Simulation summary

| Formula | Space group | System | Theory | Remark | Result |
|---|---|---|---|---|---|
| baddeleyite-type hafnium oxide | - | complex of a Ca-on-Hf substitution and a N-on-O substitution, charge +1, spin 1, on the O site with 3 Hf at a mean 2.08 Å, about C1 symmetry, nucleus: Hf with 7 O at 2.06 to 2.30 Å and 1 N at 2.93 Å, 2.93 Å from the atom with the most spin | DD-PBE0 on HSE06 geometries | - | atomic spin population (Voronoi partitioning) 0.006 electrons |
| bare Ir(111) following oxygen adsorption, 15.7 × 10¹⁴ cm⁻² O added | - | reaction H2O(g) → O(surface) + H2(g), 0.76 nm² cell | r2SCAN+rVV10 | this method missed its lab check; a rebuilt layer, which a real surface needn't reach | avg. reaction energy, zero to current coverage 1.21 eV |
| hydroxylated bixbyite Y2O3(111), with 3.1 bridging OH per nm² | - | reaction OH* + aniline → NHPh* + H2O (surface group's replacement), 1.94 nm² cell | r2SCAN+rVV10 | not checked against measurements; a higher saddle may lie on the way; the path ends above the lowest product, and the step's own rise may be far lower; the product isn't quite the equation's | max(E_j − E_i) over all states i and later states j of the reaction path, including the desorbed state 2.12 eV |
| diamond cubic silicon | - | Ca interstitial, charge 0, spin 1, about C3v symmetry, nucleus: Si with 4 Si at 2.35 to 2.36 Å, 5.97 Å from the atom with the most spin, mean of 6 alike | r2SCAN on HSE06 geometries | probably depends on the cell's size; the isotropic part lacks core polarization | isotropic part of the ²⁹Si hyperfine tensor -9.86 MHz; ²⁹Si dipolar hyperfine coupling T (A∥ = a_iso + 2T) -0.24 MHz |
| bare GaN(10-10) | - | surface N atom (bonded to 3 Ga, and to Ga of the adsorbate; level with the adsorbate-free surface's top heavy atom; one of 2 alike) beside reacted GaMe3 (split into CH3Ga (on Ga and N) and 2 × CH3 (on Ga)), coverage 1.01 per nm² | HSE06 ΔSCF on r2SCAN+rVV10 geometries | its lab check passed, but had no case like this; other products may be lower | N 1s BE (vs. E_vac of the adsorbate-free surface, one-point calibration to experiment) 401.76 eV; E_B(N 1s) − E_B(substrate N 1s) -0.03 eV |
| Pca2₁ HfO2 with 6.25% Gd on cation sites, compensated by vacancies on 1.56% of O sites | - | clamped to the polar phase's (001) plane at -1% biaxial strain, in its own lowest orientation, one quasi-random Hf30Gd2O63 cell | PBEsol | not checked against measurements | smallest of the three pseudocubic lattice parameters 4.986 Å; intermediate pseudocubic lattice parameter 5.109 Å; max(a_pc, b_pc, c_pc) 5.194 Å |
| amorphous Ga-Zn-O with Ga:Zn = 1:2 | - | Zn atom (neighbours O at 1.88, 1.95, 2.01 and 2.01 Å; nearest metal Zn at 2.89 Å; 2.44 Å from the defect) at interstitial H (charge +1; as a hydroxyl; nearest metals Zn at 2.4 Å, Zn at 2.4 Å, Zn at 2.4 Å, Ga at 2.6 Å and Zn at 2.8 Å) | HSE06 on r2SCAN geometries | such values missed their lab check; a learned potential made the glass; includes a lasting rearrangement of the glass | ⁶⁷Zn quadrupolar coupling constant C_Q 21.6 MHz; η (EFG) 0.79 |
| Ag substituting for Cu at the Σ5 (310)[001] symmetric tilt grain boundary in θ-CuAl2 | - | 1.1 solute atoms per nm² | LAK + Landauer transport | the same calculation in r2SCAN missed its lab check on pure metals' clean boundaries; may include another fault beside the boundary; may not be converged | excess specific resistance relative to the clean boundary -0.002 fΩ m²; RA product 0.522 fΩ m²; mean probability of electron backscattering at the interface 32.2 %; G/A (Landauer) 0.6166 ×10¹⁵ S/m² |
| La substituting for Hf at the 180° domain wall on (010) in ferroelectric orthorhombic (Pca2_1) HfO2 | - | with the tetragonal pattern reversed and the polar layers in register, which is locally Pbca, at +1% biaxial strain across the polar axis, charge -1, defect at (0, 0, 0) of the non-polar parent's cell, one defect per 53 Å² of wall, wall moving with oxygen crossing the cation plane | r2SCAN on r2SCAN+rVV10 geometries | not checked against measurements; uncorrected for its images' field, which can attract the wall | energy barrier for the domain wall to step through the defect in the easier direction 0.899 eV; activation energy for the domain wall to step through the defect (harder direction) 0.967 eV; ΔE_barrier for the DW to pass the defect, overall, easier direction 0.992 eV; overall energy barrier for the domain wall to pass the defect, harder direction 1.084 eV |
| cubic niobium (Nb) | Im-3m, No. 229 | B bound to a monovacancy, B next to 11 Nb | r2SCAN | - | B LVM energy (lowest of 3 modes, fixed host) 17 meV; second-lowest of the three local vibrational mode energies of B (host atoms fixed) 17 meV; ħω_max of the three B modes (fixed host) 27 meV |
| diamond (carbon) | - | S-vacancy complex, charge -1, spin 1/2, about D3d symmetry, nucleus: C with 3 C at 1.52 to 1.55 Å and 1 S at 1.97 Å, 1.97 Å from the atom with the most spin, mean of 6 alike | DD-PBE0 on HSE06 geometries | - | isotropic ¹³C hyperfine coupling constant 47.8 MHz; anisotropic ¹³C HFC A_aniso (A∥ = A_iso + 2A_aniso) 8.89 MHz; atomic spin population (Voronoi partitioning) 0.089 electrons |
| 4H-silicon carbide | P63mc, No. 186 | complex of an As-on-Si substitution and a Ti-on-Si substitution, 4H polytype, charge 0, spin 1/2, on the hexagonal site of Si and the quasi-cubic site of Si, about Cs symmetry, nucleus: Si with 4 C at 1.84 to 1.91 Å, 3.0 Å from the atom with the most spin | PBEsol on HSE06 geometries | the isotropic part lacks core polarization | isotropic part of the ²⁹Si hyperfine tensor -52.2 MHz; ²⁹Si dipolar hyperfine coupling T (A∥ = a_iso + 2T) -0.86 MHz |
| the gas-phase ligand exchange SnCl2 + AlI3 → SnClI + AlClI2 | - | - | ωB97M-V//ωB97X-D3(BJ) | not checked against measurements | enthalpy of reaction at 298 K -22.2 kJ/mol; free enthalpy of reaction Δ_rG at 100 °C and 1 bar -28.5 kJ/mol; free enthalpy of reaction Δ_rG at 200 °C and 1 bar -30.4 kJ/mol; free enthalpy of reaction Δ_rG at 300 °C and 1 bar -32.2 kJ/mol; free enthalpy of reaction Δ_rG at 400 °C and 1 bar -34.1 kJ/mol |
| the gas-phase protolysis HfH2I2 + H2 → HfH3I + HI | - | - | ωB97X-D3(BJ) | - | new Hf–H bond length in the first product 1.84 Å; first-product Mayer bond order for the newly created Hf–H bond 0.97; q_Hf (Hirshfeld, product 1) 0.66 e; d(H–I) of the new bond in the second product 1.61 Å; H–I Mayer bond order in the second product (new bond) 0.99 |
| hydroxylated (0001) surface of α-Al2O3 with a bridging OH density of 15.3 nm⁻² | - | reaction O-H* + Sb(OEt)3 → O-Sb(OEt)2* + EtOH (first ligand exchange), 1.37 nm² cell | RPBE//r2SCAN+rVV10 | not checked against measurements | reactant adsorption energy (negative if bound) 0.22 eV; E_rxn (separated products vs. separated reactants) 0.42 eV; energy of reaction from isolated reactants to isolated products, at the best site identified 0.15 eV; product-complex energy relative to the separated reactants (products adsorbed, not yet desorbed) 1.02 eV; ΔE_des of the gaseous product -0.60 eV |
| a shorted capacitor of polar (Pca21) Hf0.5Zr0.5O2 (001) between RuAl(110) electrodes | - | 8 cation planes thick, ordered alloy, CsCl-type RuAl strained to fit the film, abrupt single-domain model, polarization counted from cubic fluorite, with 1/2 O removed and 1/2 F added for each outermost cation at its top interface, at the top electrode | PBEsol with a finer k-mesh on r2SCAN+rVV10 geometries | the same calculation in r2SCAN+rVV10 missed its lab check; includes any change in the interface's bonding | change in electron Schottky barrier height on polarization reversal (P away from minus toward the electrode) -0.66 eV |
| zircon-type hafnium silicate | - | Cd-on-Hf substitution | r2SCAN with HSE06 band edges | a further charge may be stable | most positive stable charge 0.00 e; lowest thermodynamically stable charge state -2 e |
| adsorbate-free Au (111) facet | - | C atom (in C2H6Al; bonded to 3 H and Al; one of 2 alike) of the adsorbed product of the step AlMe3 → AlMe2* + Me*, coverage 0.86 per nm² | r2SCAN ΔSCF on r2SCAN+rVV10 geometries | not checked against measurements; the real surface's full reconstruction is left out; the product may have lower forms | vacuum-referenced C 1s BE shift (adsorbate-free substrate's work function added) from the vapor-phase AlMe3 value for C with bonds to 3 H and Al -1.51 eV; initial-state part of the C 1s shift (relative to C bonded to 3 H and Al in gaseous AlMe3, after adding the adsorbate-free surface's work function) 0.68 eV; final-state (screening) part of the C 1s shift (relative to C bonded to 3 H and Al in gaseous AlMe3, after adding the adsorbate-free surface's work function) -2.19 eV |
| O2 adsorbed on Ge(100)-(2×1) with one SH and one H per dimer, all SH on the same side of the row | - | coverage 0.78 per nm², intact | r2SCAN+rVV10 | at best metastable, as a reacted form is lower in r2SCAN+rVV10 | sum of the net atomic Bader charges over the adsorbate -0.02 e; vacuum energy level shift on adsorption -0.01 eV; absolute Hirshfeld spin moment of the adsorbate 1.98 Bohr magnetons |
| layered hexagonal (held flat) Al0.67Sc0.33N with Si on 2.08% of the cation sites and C on 2.08% of the anion sites | - | stress-free, one quasi-random Al31Sc16SiCN47 cell | r2SCAN+rVV10 | not checked against measurements | energy above the wurtzite phase 91.0 meV per formula unit |
| hexagonal titanium disilicide (TiSi2) | P6222, No. 180 | C40 structure, in tension along [10-10], other stresses relaxed | r2SCAN | - | separation of the titanium–silicon neighbours most extended by the load at 0% applied tensile strain 2.759 Å; separation of the titanium–silicon neighbours most extended by the load at 1% applied tensile strain 2.788 Å; separation of the titanium–silicon neighbours most extended by the load at 2.5% applied tensile strain 2.831 Å; separation of the titanium–silicon neighbours most extended by the load at 5% applied tensile strain 2.905 Å; separation of the titanium–silicon neighbours most extended by the load at 7.5% applied tensile strain 2.984 Å; separation of the titanium–silicon neighbours most extended by the load at 10% applied tensile strain 3.074 Å |
| surface reaction Rh(CH2CHCH2)3(ads) + H(ads) → Rh(CH2CHCH2)2(ads) + CH3CHCH2(ads) on Rh(111) bearing 5.1 preadsorbed H per nm² | - | 1.57 nm² cell | harmonic transition-state theory on rev-vdW-DF2 | this method missed its lab check on clean surfaces' barriers; a lower path, on which other bonds change too, may exist; the path may rise further; only an estimate, as no saddle converged; may be too fast, as any rise to the separated fragments isn't counted | log₁₀(k_1/s⁻¹), forward step, per site with θ = 1 for each adsorbed reactant, T = 200 °C 6.2; log₁₀(k_1/s⁻¹), forward step, per site with θ = 1 for each adsorbed reactant, T = 300 °C 7.2; log₁₀(k_1/s⁻¹), forward step, per site with θ = 1 for each adsorbed reactant, T = 400 °C 7.8 |
| cubic Os-Al compound OsAl | Pm-3m, No. 221 | unsupported 0.45-nm-thick nanosheet with (100) faces, made, 3 atomic layers, both faces Al-terminated | PBEsol on rescaled r2SCAN geometries | the relaxation wasn't fully converged | Fermi-level DOS per atom 0.470 states/(eV atom) |
| reaction MoO(acac)2(OH)* → MoO2(acac)2* + H* on Mo(321) | - | acac: acetylacetonate | optB88-vdW//rev-vdW-DF2 | this method puts whole depositions too far uphill | ΔE_r (each adsorbed species calculated separately) -0.34 eV |
| monoclinic Au-Al compound AuAl | P21/m, No. 11 | complex of a C interstitial and a missing Al atom, vacancy on the 2e Al site whose nearest neighbor is Au at 2.59 Å, cell with β = 92° | r2SCAN | may depend on the cell's size; only metastable, as the same atoms are lower as a pair | defect relaxation volume (240-site supercell) 2.7 Å^3; nearest defect atom–Al distance 1.96 Å; offset of the C atom from the centre of the vacant lattice site 2.07 Å; Bader charge on the C point-defect atom -1.96 e |
| amorphous As2Se3 | - | one HF molecule, at one cell's bottleneck, centred 2.06 Å from the nearest atom of the undisturbed glass, closest contact H to Se 2.03 Å | r2SCAN+rVV10 | a learned potential made the glass; a lower path may be missing | length of the diffusive jump over the energy barrier 3.6 Å; maximum displacement of any glass atom between the initial and final states of the hop 1.0 Å; hopping barrier for that one jump from its shallower minimum, using coarser settings 0.20 eV; hopping barrier for that one jump from its deeper minimum, using coarser settings 0.58 eV |
| aqueous-phase [Pt(C2H4NO2)(OH)3(H2O)] | - | octahedral, singlet, ligand bound by 1 amine N and 1 carboxyl O; ligand, in any protonation state: glycinate | B3LYP-D4/C-PCM with no outer waters | - | distance from the most positive H to its bonded O atom 0.975 Å; zero-point vibrational energy (ZPVE) 362.6 kJ/mol; coordination number of Pt 6 |
| interstitial Sn in amorphous ZrO2 | - | charge 0, mean over cells' lowest sites | r2SCAN+rVV10 on r2SCAN geometries | not checked against measurements; a learned potential made the glass | solution energy relative to bulk Sn 2.34 eV; formation energy with μ_Sn set to the energy of an isolated Sn atom -1.05 eV |
| InGaZnO4 | P2/m | Mn on Ga's site, Ga and Zn ordered in rows, charge -1, spin 5/2, about Cs symmetry, nucleus: Mn with 5 O at 2.06 to 2.27 Å, part of the defect and with the most spin | r2SCAN on HSE06 geometries | not checked against measurements; rough, as it's sensitive to the k-mesh; the sign means little, as η is near 1 | C_Q(⁵⁵Mn) -12.3 MHz |
| α-cristobalite SiO2(101) with 4.9 single silanols per nm² | - | band of the rock of CH3 bonded to Si (mixed with the antisymmetric Si-C stretch of CH3 bonded to Si; the 3rd highest in wavenumber of 3 such; 2 modes per cell) at the reacting site before the step O-SiMe3* + AlMe2(OiPr) → O-AlMe(OiPr)* + SiMe4 (earlier: SiMe3(NMe2) binds at O-H and loses NMe2 as HNMe2), 1.6 nm² cell | PBEsol | not checked against measurements | out-of-plane IR intensity per cell 0.0 km/mol |
| As dangling-bond centre with one As, one Ga and one In neighbour near the interface of Al2O3 and As-terminated In0.5Ga0.5As(001) | - | 1.4 Å into the In0.5Ga0.5As from interface 2, the lower As-terminated (001) face of In0.5Ga0.5As against Al2O3, total charge 0, reaction: among the atoms of As• + H2S, a step that forms As-S | r2SCAN+rVV10 | one path at one site in one model; a more direct path may be much lower; a doubtful saddle; no saddle lies above both ends; not checked against measurements | E_TS relative to neutral DB + H2S(g) -0.54 eV |
| hexagonal molybdenum phosphide (MoP) | P-6m2, No. 187 | migration of the O interstitial, at the highest saddle for diffusion in three dimensions, O next to 1 P and 1 Mo | r2SCAN | rough, from a coarse k-mesh | Ω_rel 11.1 Å^3 |